Calculated properties

crystal & symmetry & method & remark & result \\
\hline
Sr3Br5Cl & P2/m & r2SCAN+rVV10 & - & volume 36.5 Å³ per atom \\
Cs2SbAs & Imm2 & HSE06 & - & theoretical direct band gap 0.72 eV; theoretical E$_{gap}$ with SO coupling 0.46 eV; theoretical lowest direct bandgap including spin-orbit interaction 0.71 eV \\
Cs$_2$LiScAs$_2$ & Ibam, no. 72 & r2SCAN+rVV10 & - & As-site V$_{zz}$ 7.52 ×10²¹ V/m²; EFG asymmetry parameter η at the As site 0.30; magnitude of the As quadrupole coupling constant 56.6 MHz; highest pure quadrupole resonance frequency of arsenic 28.7 MHz \\
La$_3$ZnAl$_2$ & P$\bar{3}$m1, no. 164 & r2SCAN & - & real part of the relative permittivity at 633 nm -0.55; imaginary relative permittivity (2nk) at 633 nm 23 \\
In$_6$GeBr$_8$ & R$\bar{3}$, no. 148 & r2SCAN+rVV10 & - & energy above the ground-state hull 101 meV atom⁻¹; cohesive energy 2.79 eV/atom; density ρ 4.62 g/cm3 \\
C$_{10}$H$_8$CuN$_2$O$_6$V$_2$ & P$\bar{1}$, no. 2 & r2SCAN+rVV10 & - & average Bader volume per N atom 12.3 Å3; average Bader volume per H atom 5.4 Å3; average Bader volume per Cu atom 10.2 Å3; average Bader volume per V atom 7.8 Å3; average Bader volume per C atom 10.1 Å3; average Bader volume per O atom 17.1 Å3 \\
Ta$_4$MoRh & P4/mmm, no. 123 & r2SCAN & - & per-atom electron population of the occupied Ta(5d) states 3.9; occupied Ta 5d band centre relative to E$_F$ -2.46 eV; per-atom electron population of the occupied Mo(4d) states 5.3; occupied Mo 4d band centre relative to E$_F$ -2.16 eV; per-atom electron population of the occupied Rh(4d) states 8.2; occupied Rh 4d band centre relative to E$_F$ -3.71 eV \\
YIrIn$_4$Ga & P4/mmm, no. 123 & r2SCAN & - & R at λ = 450 nm 57 %; R at λ = 550 nm 59 %; R at λ = 633 nm 59 %; R at λ = 650 nm 59 % \\
Ba$_3$Mg$_3$Al$_8$ & Immm, no. 71 & r2SCAN & metallic, and in good metals electrons carry most of the heat & B/G 1.25; longitudinal sound velocity 5.26 km/s; transverse wave speed c$_T$ 3.27 km/s; average acoustic velocity 3.60 km/s; characteristic Debye temperature Θ 365 K; minimum lattice thermal conductivity 0.76 W m-1 K-1 \\
Sm$_2$MnTiO$_6$ & P2$_1$/c, no. 14 & r2SCAN+U & 4f levels left out; 4f moments left out & dE_g/dP -35.0 meV/GPa; theoretical hydrostatic deformation potential of the gap (dE_g/dlnV) 6.06 eV; theoretical volume deformation potential of the minimum direct band gap 5.69 eV; volume dependence of the magnetic moment, ∂ln m/∂ln V 0.07; bulk modulus B 173 GPa \\
LaZn2GaGe & P4/nmm & r2SCAN & - & CIELAB lightness 79; colour parameter a* 0.00; CIE 1976 b* coordinate 0.00; chroma C* 0.00 \\
PdRhTe & P2$_1$/m, no. 11 & r2SCAN & - & DOS at the Fermi level (SOC included) 0.59 per eV per atom \\